Compound  Symmetry  Case  Theory  Remark  Result
a-HfO₂ (6.7 OH/nm²)  -  reaction O-H* + Hf(NMe2)4 → O-Hf(NMe2)3* + HNMe2 (Hf(NMe2)4 = tetrakis(dimethylamido)hafnium) at a full inhibitor layer of (diethylamino)trimethylsilane (bound by SiMe3(NEt2) + H* → SiC3H9* + C4H11N; 2.5 per nm²), 1.19 nm² surface unit cell  ωB97M-V//r2SCAN+rVV10  not checked against measurements; one patch of a glass that a learned potential made; the top may be a constrained point on the way into the layer  energy of the transition state with respect to the separated reactants 0.68 eV; activation energy Ea referenced to the adsorbed state 1.70 eV; shift of the transition-state energy by the inhibitor, inhibited less uninhibited surface, each at its best site 2.81 eV
clean Mo(110) surface  -  reaction MoO2Cl2 → MoO2Cl* + Cl* at a full inhibitor layer of hexamethyldisilazane (bound by SiMe3(NHSiMe3) → SiC3H10N* + SiC3H9*; 1.3 per nm²), 1.54 nm² surface unit cell  r2SCAN+rVV10  an unconfirmed saddle; the inhibitors move aside, over an unknown barrier  shorter reacting Mo-Cl distance at the transition state 2.52 Å; longer reacting Mo-Cl distance at the transition state 2.98 Å; transition-state Mo–Mo separation at the reaction centre 2.73 Å
otherwise hydrogen-covered silicon (111) face  -  band of the antisymmetric deformation of GeH3 bonded to Si (2 modes per cell) at the reacting site after the step GeH4(g) → GeH3* + H* (at two neighbouring top atoms (bare Si and bare Si)), 1.2 nm² supercell  GGA-PBEsol  the product may have lower forms  intensity-weighted mean harmonic frequency 841 1/cm
gas-phase dissociative electron attachment e⁻ + Si(NHSiMe3) → Si + NHSiMe3⁻  -  -  B2GP-PLYP-D3(BJ)//ωB97X-D3(BJ)  not checked against measurements  thermochemical threshold at 0 K 2.84 eV
interstitial O in a-InGaZnO₄ at a reduced density of 5.53 g/cm³  -  at a site where it rests at charge 0 as a peroxide ion, with O bonded to Ga at 1.86 Å, and O bonded to Zn at 2.12 Å, Zn at 2.14 Å, In at 2.22 Å  r²SCAN  a learned potential made the glass; not checked against measurements, and a related check on crystals missed; one site in one model  (0/2−) CTL above the VBM 0.96 eV
amorphous SiO2 with 4.1 OH per nm²  -  RuO4 adsorbed on a full inhibitor layer of trimethoxy(propyl)silane (bound by Si(nPr)(OMe)3 + H* → SiC5H13O2* + CH4O; 2.8 per nm²), less one molecule per cell,, 1.45 nm² cell, gas at 10 Pa  transition-state theory on optB88-vdW//r2SCAN+rVV10  not checked against measurements; one patch of a glass that a learned potential made; the slab has a lower form; with estimated vibrations  log₁₀ of the equilibrium fractional surface coverage of the undissociated molecule at 250 °C, reactions excluded -4.8
C2 adsorbed on the N termination of epsilon-TaN(101̄1)  -  -  rev-vdW-DF2  -  q_Bader(ads) -1.47 e; work function change upon adsorption at one adsorbate per 1.12 nm² 0.34 eV; ω_max of the adsorbate (harmonic) 1515 1/cm
amorphous In-Ga-Zn oxide (In:Ga:Zn = 2:1:1)  -  O atom (neighbours In at 2.08 Å (which has 6 O), In at 2.16 Å (5 O), In at 2.26 Å (5 O), In at 2.26 Å (6 O)), defect-free, quenched sample 3, 1 eV broadening, energy scale calibrated to ZnO's measured peak  r2SCAN with a full core hole  such values missed their lab check; a learned potential made the glass  E_onset (O K-edge, σ = 0.25 Mb) 531.42 eV; O K-edge absorption centroid position in the 528–548 eV window 538.21 eV; O K-edge XAS peak position (1st of 3 peaks) 532.9 eV; position of the 2nd of 3 oxygen K-edge absorption peaks 536.2 eV; O K-edge absorption peak energy (3rd of 3 peaks) 538.4 eV
Si–N bond cleavage by aqueous H₂F₃⁻ in the silicon nitride cluster model Si(NH₂)₃-NH₂  -  associative pathway, 3 additional explicit waters, etchant concentration 1 mol/L  PBE0-D3(BJ)/SMD//B3LYP-D4  this method missed its lab check; the change with temperature is unreliable; ωB97M-V's Si-N barriers are far below those from measured etch rates  decadic logarithm of the Eyring–Polanyi rate per bond in s⁻¹ at 80 °C with etchant at 1 mol dm⁻³ 9.3
TiC (B1) Σ17[001](410) STGB  -  -  r²SCAN  not checked against measurements  work of separation relative to the crystal's relaxed free surfaces 2.16 J m⁻²; ideal work of cleavage of the bulk crystal on the GB planes 4.80 J m⁻²
NiSi2  Fm-3m  vacancy of Si  RPBE  not checked against measurements  isotropic elastic dipole (positive for lattice expansion) -7.1 eV
sapphire (alumina)  -  Mg_Al defect, charge 0, spin 1/2, about C1 symmetry, nucleus: O with 3 Al at 1.84 to 1.91 Å and 1 Mg at 2.10 Å, 2.68 Å from the atom with the most spin  HSE  -  ¹⁷O hyperfine coupling (Axx + Ayy + Azz)/3 -2.67 MHz; oxygen-17 anisotropic hyperfine constant b, defined by A∥ = a + 2b -4.63 MHz; ¹⁷O quadrupolar coupling constant CQ 3.31 MHz; η 0.16; net spin within the atom's Voronoi cell 0.024 electrons; atomic s spin population ρs (PAW sphere) 0.001 electrons